Computed values

- densified a-SiO$_{2}$, reaction Si-O + NH3 → Si-NH2 + H-O of one molecule with one Si-O bond, attack at the Si of one SiO4 unit, 1.63 Å bond picked for low final-state energy, leaving O shared by 2 Si with a bridging angle of 138°: rev-vdW-DF2 on r²SCAN+rVV10 geometries (remark: the same calculation in r2SCAN+rVV10 missed its lab check on reaction energies; the glass is a bond-switching model; other bonds change too) reaction energy relative to the gas-phase molecule and the pristine glass (negative = exothermic) -0.12 eV
- surface reaction H$_{2}$(a) → 2 H(a) on ruthenium (10-15) precovered with 2.4 ethylbenzene (PhEt) molecules per square nanometre, 1.69 nm² cell, PhEt: ethylbenzene: rev-vdW-DF2 (remark: not checked against measurements; an adsorbed state may be short-lived; it may split as it lands) energy change of the surface reaction, each species adsorbed on its own -1.26 eV